Computed values

Q: What does PBEsol+SOC give for AuSbAs [P213] (at 1 GPa)?
A: The theoretical band gap is 0.0 eV.

Task: estimate the AM05 result for Y2Mn2Ga2B (yttrium manganese gallium boride) [C2/m, No. 12] ((100) biaxial strain, ε = -1%).
Answer: theoretical band gap 0.0 eV

Task: estimate the PBEsol result for ordered NaGaSe0.5Te1.5 [Fmm2, No. 42] ((010) biaxial strain, ε = +2.4%).
Answer: theoretical band gap 0.4 eV

Task: estimate the DD-PBE0 result for CAl4Cl6O [R3m, No. 160].
Answer: theoretical band gap 4.2 eV

Q: What does HSEsol give for C2H8MgN2O4S2 [P21/c, No. 14]?
A: The theoretical band gap is 5.4 eV.

Q: What does HISS give for ZrCoSi (zirconium cobalt silicide) [Pnma, No. 62] ((100) biaxial strain, ε = -1.5%)?
A: The theoretical band gap is 0.0 eV.

Q: What does LDA give for MgIn2O4 (magnesium indium oxide) [Cmce, No. 64]?
A: The theoretical band gap is 0.7 eV.

Q: What does HISS give for YZnAl intermetallic [P63/mmc, No. 194]?
A: The theoretical band gap is 0.0 eV.

Task: estimate the SCAN+rVV10 result for C18H14O2Se2 [P-1] (-0.75% biaxial strain in the (010) plane).
Answer: theoretical band gap 0.7 eV

Task: estimate the PBEsol result for NbMo2Pt2Ga6 intermetallic [Cm, No. 8] (with the lattice vectors of NbMo2Pt2Al6).
Answer: theoretical band gap 0.0 eV

Task: estimate the HSE06 result for Fe2Co3PtNi2 intermetallic [Pmm2, No. 25] (remark: doubtful: it relaxed to a cell whose proportions differ from the given one's by over 8%).
Answer: theoretical band gap 0.0 eV

Task: estimate the HSE06 result for Ag2CdSiSe3Te [Cm] (at 0.5 GPa).
Answer: theoretical band gap 1.2 eV

Task: estimate the MS-PBEl result for Ni5Cu intermetallic [P-6m2, No. 187].
Answer: theoretical band gap 0.0 eV

Task: estimate the PBEsol+D3(BJ) result for a nanosheet of AgSbGa2S5 (+1% equibiaxial in-plane strain).
Answer: theoretical band gap 0.0 eV

Q: What does DD-RSH-CAM give for PtSeO4 [Cmcm, No. 63] (remark: doubtful: the step to a band edge, which was taken from another method's bands, may not hold here)?
A: The theoretical band gap is 1.8 eV.

Task: estimate the PBEsol result for Au2CuSn [Fm-3m] (at 4 GPa).
Answer: theoretical band gap 0.0 eV